transition-state theory on r2SCAN+rVV10 predicts that an isolated W adatom on a pseudomorphic Zn monolayer on Cu(100) (remark: not checked against measurements; the adatom is metastable, as it's lower once it enters or rearranges the surface; functionals disagree on its spin; the added element's arrangement is assumed) has a k_hop per path along the easiest direction (T = 25 °C) of 840 s⁻¹, a k_hop per path along the easiest direction (T = 100 °C) of 65000 s⁻¹, a k_hop per path along the easiest direction (T = 250 °C) of 9.2e+06 s⁻¹ and a k_hop per path along the easiest direction (T = 400 °C) of 1.4e+08 s⁻¹.